We ran r2SCAN+D4 on LiHfON in Pmmn and found that its density is 8.43 g/cm³.

When PtZnO3 in R-3 is calculated with DFT-HSE06, the calculated least direct gap is 3.46 eV.

When magnesium metasilicate (MgSiO3) in Pbcn is calculated with DFT-r2SCAN, the density is 3.10 g/cm³, the energy above competing phases is 6 meV/atom and the cohesive energy is 6.04 eV/atom. In experiments on MgSiO3 (Pbcn), the density is 3.101 g/cm³ (protoenstatite, X-ray density).

When Pb2K2Ge2O7 in P-3 is calculated with HSE06+D3, the net moment is 0.00 μB/atom.

When hexagonal GeSb2Te4 in R-3m is calculated with r2SCAN+rVV10, the density is 6.33 g/cm³, the energy above competing phases is 2 meV/atom and the cohesive energy is 2.91 eV/atom. When it is measured, the density is 6.467 g/cm³ (stable, layered, calculated from lattice parameters).

We ran r2SCAN+rVV10 on titania (TiO2) in P-31m and found that its density is 4.37 g/cm³ and its cohesive energy is 6.84 eV/atom. In experiments on TiO2 (phase not stated), the cohesive energy is 1913 kJ/mol, or 6.609 eV per atom (enthalpy of atomisation at 298.15 K). In experiments on TiO2 (tetragonal), the density is 4.27 g/cm³.

We ran r2SCAN+rVV10 on CuAuBr4 in P42/m and found that its density is 5.51 g/cm³, its energy above competing phases is 31 meV/atom and its cohesive energy is 2.57 eV/atom.

When thallous oxide (Tl2O) in R-3m is calculated with DFT-r2SCAN, the mean electron mass is 0.20 m_e.

When SnIn2ZnN4 in Pc is calculated with Boltzmann equation in r2SCAN, the share of the lattice thermal conductivity that is tunnelling between modes at 300 K by the Boltzmann equation in r2SCAN is 0.0 %, the mean lattice thermal conductivity in r2SCAN at 300 K is 45.3 W/(m K), the ratio of the best direction's lattice thermal conductivity to the worst's at 300 K by the Boltzmann equation in r2SCAN is 1.16, the lattice thermal conductivity in its worst direction at 300 K by the Boltzmann equation in r2SCAN is 42.89 W/(m K) and the mean width of the phonons, as a share of their frequency, at 300 K by the Boltzmann equation in r2SCAN is 0.4 %.

We ran DFT-r2SCAN on Be2Li2AsP in P4/nmm and found that its net moment is 0.00 μB/atom.

We ran DFT-r2SCAN on CaMg2As2 in P-3m1 and found that its density is 3.40 g/cm³, its energy above competing phases is -107 meV/atom and its cohesive energy is 3.39 eV/atom. In experiments on it, the density is 3.4 g/cm³ (Al2CaSi2 type, X-ray density).

We ran HSE06 without dispersion (on r2SCAN+rVV10's structures) on yttrium oxybromide (YOBr) in R-3m (scheme: MBD-FI, parts: layers) and found that its exfoliation energy in HSE06 without a dispersion term is -2.2 meV/Å².

We ran DFT-HSE06 on ordered K0.5Na0.5H in R-3m and found that its calculated band gap is 4.49 eV.

We ran DFT-PBEsol on Cd2Pt2Ba in I4/mmm (wavelength: 633, thickness: 10) and found that its least plasma energy over polarisations is 4.13 eV, its ratio of the second-greatest to the greatest of the three principal plasma energies is 0.84, its reflectance at 633 nm is 53 %, its plasmonic quality −ε1/ε2 at 633 nm is 0.00, its lightness L* is 77 and its redness a* is 1.

When CdSiSe2S in C2221 is calculated with r2SCAN with independent particles and HSE06's gap, at long wavelengths, the long-wave birefringence by independent particles is 0.041 and the long-wave refractive index by independent particles is 2.34.

We ran DFT-r2SCAN on Cu15Mg6Li15Sb4 in P-3m1 and found that its least plasma energy over polarisations is 0.27 eV and its ratio of the second-greatest to the greatest of the three principal plasma energies is 1.